{"formula": "Rb2PuZrSe4 (rubidium plutonium zirconium selenide)", "sg": "P2/m, monoclinic", "xc": "HSE06", "calculated band gap Eg [eV]": 0.00}
{"formula": "intermetallic CaCuZn4", "sg": "Pmma, orthorhombic", "xc": "r2SCAN", "calculated band gap Eg [eV]": 0.00}
{"formula": "Cm2Ti2O5S2", "sg": "I4/mmm, tetragonal", "xc": "HSE06", "calculated band gap Eg [eV]": 1.89}
{"formula": "La2Ni3AuSi4", "sg": "P-4m2", "xc": "r2SCAN", "calculated band gap Eg [eV]": 0.00}